formula & space group & system & method & remark & result \\
\hline
Mg$_5$LaY$_2$ & I4/mmm, No. 139 & neutral antisite La on the Y sublattice (La$_\text{Y}$), 40-atom supercell & DFT-LDA & - & N(E) within ~0.4 eV of E$_F$ 0.837 states/eV per atom \\
InB4P5 & Imm2 & Al substituting for In, 1 in 5 & DFT (PBEsol) & doubtful: it relaxed to a cell whose proportions differ from the given one's by over 8% & energy of substitution -1.40 eV \\
InSnBi & P3m1, No. 156 & - & DFT-LDA & doubtful: it includes the strain energy of another functional's geometry & formation energy from the elements 0.06 eV per atom \\
ZrTi$_3$NbN$_5$ & R3m, No. 160 & neutral antisite Zr on the Ti sublattice (Zr$_\text{Ti}$) (site 1 of 3), 40-atom supercell & DFT (PBEsol) & - & N(E) within ~0.4 eV of E$_F$ 0.383 states/eV per atom \\
Cs$_2$GeI$_4$ & I4/mmm, No. 139 & (100) surface, 14.5-Å-thick slab & HSE06 hybrid DFT & - & average nearest-neighbor distance ⟨d$_{NN}$⟩ 3.226 angstrom; z$_{max}$ − z$_{min}$ of the slab's atomic positions 12.27 angstrom; minimum interatomic distance 2.786 angstrom \\
BaAgSb & I4$_1$md, No. 109 & (100) surface, 7.1-Å-thick slab & PET-MAD-S 1.6 (machine-learned potential) & - & surface energy per unit area 0.86 J/m^2 \\
VPt$_2$Pd$_6$ & Fmmm, No. 69 & - & r2SCAN meta-GGA & - & N(E) within ~0.2 eV of E$_F$ 1.021 states/eV per atom \\
NbO$_2$I & Pnma, No. 62 & 2D slab, 2-layer stack & r2SCAN+D3(BJ) & - & average nearest-neighbor distance ⟨d$_{NN}$⟩ 2.143 angstrom; geometric thickness (center to center of the outermost atoms) 17.85 angstrom; average interlayer distance d 10.51 angstrom \\
Y$_2$Au$_2$Bi & P4/mbm, No. 127 & (100) surface, 11.8-Å-thick slab & DFT (PBEsol) & - & work function Φ 3.64 eV \\
rock-salt HfN & - & Cu-on-Hf substitution (Cu$_\text{Hf}$), 1 in every 27 substituted & r2SCAN+SOC & doubtful & N(E) within ~0.4 eV of E$_F$ 0.251 states/eV per atom \\
FeIr$_4$ZnGa$_2$ & P4/mmm, No. 123 & - & DFT (PBEsol) & doubtful: the average over energy may be far from the value at the Fermi level itself, and can even change the other way & N(E) within ~0.4 eV of E$_F$ 0.406 states/eV per atom; electron spin polarization in an energy window around E$_F$ -24.68 % \\
LaAgOSe & P4/nmm & Ca substituting for Ag, 1 in 8 & r2SCAN meta-GGA & - & lattice constant a 4.155 angstrom; cell length c 9.576 angstrom; average of the 8 shortest interatomic distances from the doping site 2.941 angstrom; relative change in volume per atom 2.979 % \\
CuAuAgIn$_2$Sn & Pmm2, No. 25 & - & r2SCAN meta-GGA & - & mean atomic volume 21.6 Å^3/atom \\
Sr$_2$MgIr$_4$Sb$_3$ & C222, No. 21 & - & HSE06 hybrid DFT & - & N(E) within ~0.4 eV of E$_F$ 0.395 states/eV per atom \\
Hf$_4$SiN$_2$ & Cmcm, No. 63 & - & r2SCAN meta-GGA & - & lattice constant a 3.368 angstrom; b 10.81 angstrom; cell length c 11.28 angstrom \\
CdSnZn$_2$Te$_4$ & C2/m, No. 12 & - & PET-OMat-S (machine-learned potential) & - & mean atomic volume 27.1 Å^3/atom \\